| crystal | symmetry | functional | mixing enthalpy with respect to Fm$\bar{3}$m YPo and Fm$\bar{3}$m YTe [meV per atom] |
|---|---|---|---|
| Y$_2$PoTe | P4/mmm | PET-MAD-S 1.6 (machine-learned potential) | 12.41 |